DFT results

Compound	Space group	Method	Result
orthorhombic In4AlP4As	No. 44	PBEsol	reciprocal of the direction-averaged inverse hole effective mass 0.144 m_0; shear modulus (VRH average) 33.37 GPa; aggregate Young's modulus Y (VRH) 86.04 GPa; VRH Poisson's ratio 0.289; HV (empirical estimate) 5.039 GPa
Zr3Pd4Bi4	I-42m	HSE06	reciprocal of the direction-averaged inverse hole effective mass 0.525 m_0